At the r²SCAN+rVV10 level, Na3Li3HgBr8 (space group R-3m) shows an effective mass of electrons of 0.44 m0.
According to r2SCAN meta-GGA, L21 TiMnRh2 has a Ti 3d contribution to N(E_F) in states per eV per Ti atom of 0.50, a Mn 3d contribution to N(E_F) in states per eV per Mn atom of 0.089 and a Rh 4d contribution to N(E_F) in states per eV per Rh atom of 0.18.
According to r2SCAN meta-GGA, the Mössbauer signal from 119Sn nuclei in La12Ir6Sn (space group #204) has a Sn IS vs. CaSnO3 or SnO2 of 1.90 mm/s and a Sn Mössbauer ΔE_Q of 0.00 mm/s.
According to r²SCAN+rVV10, C14H17IO3 (space group #2) has an effective mass of electrons of 12.00 m0.
At the r²SCAN+rVV10 level, ThS3 (space group #63) shows a hole effective mass along [100] of 0.82 m0, an effective mass of holes in the c direction of 1.9 m0 and a hole eff. mass (b direction) of 5.6 m0.
At the r2SCAN meta-GGA level, CaAg3 (space group #194) shows a nearest-neighbour Ag–Ag distance of 2.90 Å and a shortest Ca–Ag distance of 3.12 Å.
According to r²SCAN+U+rVV10, GaCrF3 (space group #2) has a modulus of rigidity of 10.0 GPa, a Young's modulus (Y) of 24.2 GPa, a Poisson's ratio of 0.21, a mass per unit volume of 3.99 g/cm^3, a bulk modulus of 7.9 GPa and a universal elastic anisotropy index of 9.3.
At the HSE06 hybrid DFT level, RbPbIF2 (space group #63) shows a theoretical VBM–CBM gap of 4.23 eV.
According to r2SCAN meta-GGA, Zn5Bi (space group #191) has an unscreened free-carrier plasma energy ħω_p of 8.21 eV, a lowest of the three principal unscreened plasma energies of 7.45 eV, a lowest plasmon energy ħω_pl of 12.65 eV, a −Re(ε)/Im(ε) at a wavelength of 633 nm of 0.98, a solar absorptivity of the opaque material of 17 % and a daylight transmission at 10 nm thickness of 10 %.
At the r²SCAN+U level, K4LaPu3O12 (space group #12) shows a formation energy from the elements of -2.72 eV/atom.
According to r2SCAN meta-GGA, NaPdPu2S4 (space group Cmcm) has a 4d-projected electron count per Pd site in the occupied bands of 9.1, an E_F-referenced center of mass of the occupied Pd 4d partial DOS of -2.65 eV, a 6d-projected electron count per Pu site in the occupied bands of 2.2, a 5f-projected electron count per Pu site in the occupied bands of 5.2, an E_F-referenced center of mass of the occupied Pu 5f partial DOS of -1.12 eV and a 3p-projected electron count per S site in the occupied bands of 4.5.
At the r2SCAN meta-GGA level, Zr2Cu2Sn (space group Cmmm) shows an imaginary part of the dielectric constant due to interband transitions at 3 eV of 13 and an imaginary part of the dielectric constant due to interband transitions at 5 eV of 9.0.
At the r2SCAN meta-GGA level, Sr2Ni4SnAs3 (space group P-4m2) shows an average QTAIM atomic volume of Sr of 17.3 Å³, an average QTAIM atomic volume of Ni of 14.7 Å³, an average QTAIM atomic volume of Sn of 21.0 Å³ and an average QTAIM atomic volume of As of 21.7 Å³.
At the r2SCAN meta-GGA level, MgZr2 (space group #63) shows a net magnetization of 0.00 μB/atom.
At the r2SCAN meta-GGA level, FeCo6Ni (space group #38) shows a magnetization of 1.90 T and an electron spin polarisation at ε_F of -69 %.
At the r2SCAN meta-GGA level, LaNiGeSi2 (space group I4mm) shows a Ni quadrupolar coupling constant C_Q (absolute value) of 2.37 MHz, a highest-frequency Ni NQR line of 1.19 MHz, an electric field gradient (EFG) V_zz at germanium nuclei of -2.47 ×10²¹ V/m², an EFG asymmetry (Ge) of 0.00, a Ge quadrupolar coupling constant C_Q (absolute value) of 11.7 MHz and a highest-frequency Ge NQR line of 1.95 MHz.